Simulation summary

According to r2SCAN, a copper-for-titanium substitution in CsCl-type TiRu (12.5% Cu) has a length of lattice vector a of 3.050 Å, an average bond length at the dopant site (8 nearest neighbors) of 2.655 Å and a volume change per atom of -1.586 %.